formula & symmetry & functional & result \\
\hline
monoclinic Mg1 Nb1 O6 Ta1 & P2_1/c, No. 14 & r2SCAN & atomic volume 11 Å^3/atom \\
orthorhombic Ga1 S3 Tl1 & Cmc2_1, No. 36 & r2SCAN+rVV10 & computed direct band gap 0.98 eV \\
tetragonal B1 Be1 Ta1 & I4_1md, No. 109 & r2SCAN & enthalpy of formation -0.7 eV atom⁻¹ \\
rhombohedral Ac2 Bi1 Po1 & R-3m, No. 166 & PBEsol & logarithmically averaged phonon energy ħω_log 7.9 meV; λ⟨ω²⟩ 23 meV² \\
rhombohedral Br2 I4 Pb3 & R-3m, No. 166 & rev-vdW-DF2, at 0 K, by one route & spontaneous polarization P_s 0.0 μC/cm² \\
monoclinic Br1 Cl1 Si1 & P2_1/m, No. 11 & HSE06 & computed energy band gap 2.7 eV \\
monoclinic Al6 O11 Sr4 Te1 & Cm, No. 8 & r2SCAN & atomic volume 18 Å^3/atom \\
SrZn2Si2 & I4/mmm & r2SCAN & atomic volume 19 Å^3/atom \\
hexagonal Ga3 Nb3 O13 Si2 & P-62m, No. 189 & r2SCAN with independent particles and HSE06's gap, at 589 nm & birefringence at 589 nm (if below the direct band gap) 0.215; real part of the refractive index at 589 nm (provided the direct gap exceeds the photon energy) 2.44 \\
cubic Hf1 Sb1 Tc2 & Fm-3m, No. 225 & linear response in PBEsol & λ_ep 0.17 \\
hexagonal Hg1 S4 W2 & P-6m2, No. 187 & r2SCAN+rVV10 & calculated density 7.28 g/cm^3; energy above the convex hull of competing phases 66 meV atom⁻¹; cohesion energy 4.98 eV atom⁻¹ \\
orthorhombic Ca1 Li1 Tl1 & Pnma, No. 62 & r2SCAN & flat-surface solar absorptance 33 %; LSPR quality factor −ε′/ε″ (λ = 350 nm) 0.32; optical reflectivity at a wavelength of 350 nm 37 %; visible light transmittance of a film 10 nm thick 36 %; variation of reflectance R with polarisation at 350 nm 13 points \\